Computed values

Formula & Space group & System & Theory & E$_{vac}$ − E$_{F}$ [eV] \\
\hline
W$_{3}$TiKSi$_{8}$N$_{16}$(100) surface & Amm2, #38 & - & r2SCAN & 0.89 \\
B2 PdCu & Pm-3m & (210) surface & r2SCAN & 4.82 \\
SnRh$_{3}$Li$_{2}$(01$\bar{1}$2) surface & P$\bar{3}$m1, #164 & - & r2SCAN+rVV10 & 4.13 \\
orthorhombic ReSi$_4$V & No. 65 & (1 3 1) face & r2SCAN & 4.54 \\